DFT results

Within r2SCAN with the gap of HSE06, with independent particles, Sr<sub>2</sub>MgWO<sub>6</sub> (strontium magnesium tungstate) (space group No. 87) is found to have a max. principal RI (λ = 450 nm) of 2.15.

Within r2SCAN with the gap of HSE06, with independent particles, PbInIO6 (space group P312) is found to have a max. principal RI (λ = 450 nm) of 2.17.

SrLaAlO4 (space group Cmcm) was studied in r2SCAN with the gap of HSE06, with independent particles, where its max. principal RI (λ = 450 nm) equals 2.01.

Within r2SCAN with the gap of HSE06, with independent particles, scheelite-type barium tungsten oxide is found to have a max. principal RI (λ = 450 nm) of 1.94.

Within r2SCAN with the gap of HSE06, with independent particles, Ba3WO6 (space group Fm-3m) (gap: HSE06, wavelength: 450, height: 90) is found to have a max. principal RI (λ = 450 nm) of 2.13.

Within r2SCAN with the gap of HSE06, with independent particles, N-phase sodium metaniobate is found to have a max. principal RI (λ = 450 nm) of 2.29.

Within r2SCAN with the gap of HSE06, with independent particles, SnIn<sub>2</sub>ZnO<sub>6</sub> (space group No. 146) is found to have a max. principal RI (λ = 450 nm) of 2.11.

Within r2SCAN with the gap of HSE06, with independent particles, cubic perovskite PaKO<sub>3</sub> is found to have a max. principal RI (λ = 450 nm) of 1.97.

TaLaBa<sub>2</sub>O<sub>6</sub> (space group No. 12) was studied in r2SCAN with the gap of HSE06, with independent particles, where its max. principal RI (λ = 450 nm) equals 2.10.

Within r2SCAN with the gap of HSE06, with independent particles, Aurivillius-phase barium bismuth tantalate (space group No. 139) is found to have a max. principal RI (λ = 450 nm) of 2.41.

Within r2SCAN with the gap of HSE06, with independent particles, YInO<sub>3</sub> (yttrium indate) (space group No. 185) is found to have a max. principal RI (λ = 450 nm) of 2.04.

Ta<sub>3</sub>BiO<sub>9</sub> (space group No. 11) was studied in r2SCAN with the gap of HSE06, with independent particles, where its max. principal RI (λ = 450 nm) equals 2.44.

Within r2SCAN with the gap of HSE06, with independent particles, AlSrSiN<sub>3</sub> (space group No. 9) is found to have a max. principal RI (λ = 450 nm) of 2.20.

HfGeO<sub>4</sub> (hafnium germanate) (space group No. 88) was studied in r2SCAN with the gap of HSE06, with independent particles, where its max. principal RI (λ = 450 nm) equals 2.06.

PaCsO<sub>3</sub> (space group No. 221) (gap: own, wavelength: 450, height: 90) was studied in r2SCAN, with independent particles, where its max. principal RI (λ = 450 nm) equals 2.34.